r2SCAN predicts that an O atom (bonded to 2 In and 2 Zn; 2.39 Å from the defect) at an O vacancy holding one H (charge +1; as H on metal; the missing O was bonded to 2 In and 1 Zn; nearest metals In at 2.1 Å, In at 2.1 Å, Zn at 2.3 Å, Ga at 2.9 Å and Zn at 3.1 Å) in glassy InGaZnO4 (remark: such values missed their lab check; a learned potential made the glass; the structure isn't a minimum in HSE06) has a C_Q(¹⁷O) of 2.43 MHz and an EFG asymmetry parameter η of 0.21.